First-principles data

When a C dangling bond (backed by three Si) near the interface of SiO2 on the polar faces of 4H-SiC (0.8 Å into the 4H-SiC from interface 2, the C face, (000-1), of 4H-SiC against SiO2, total charge +1, reaction: C-F → bare C + F in a nearby bond) is calculated with HISS (remark: one path at one site in one model; not checked against measurements), the energy of the final state relative to the neutral passivated site alone and a hole at the valence edge of 4H-SiC is 2.94 eV.